Compound, Symmetry, Case, Theory, Remark, Result
monoclinic HfO2, P21/c, "vacancy of Hf, charge -3, spin 1/2, about C1 symmetry, nucleus: O with 2 Hf at 1.91 to 1.95 Å, 2.85 Å from the atom with the most spin", PBEsol on HSE06 geometries, this charge is never the stable one, ¹⁷O Fermi contact term -3.88 MHz; ¹⁷O dipolar hyperfine coupling T (A∥ = a_iso + 2T) -4.51 MHz; nuclear quadrupole coupling constant of ¹⁷O 1.27 MHz; spin-up minus spin-down electron count in the atom's Voronoi cell 0.027 electrons
amorphous SiO2, -, "reaction Si-O + H2O → Si-OH + H-O of one molecule with one Si-O bond, at one 1.63 Å bond picked as typical, with the attacked Si bonded to 4 O, and the leaving O to 2 Si at an angle of 126° to the bond", r2SCAN+rVV10, this method missed its lab check on reaction energies; a learned potential made the glass, "ΔG of reaction at 25 °C, 1 bar per gas 1.10 eV; ΔG of reaction at 400 °C, 1 bar per gas 1.71 eV; ΔG of reaction at 900 °C, 1 bar per gas 2.49 eV"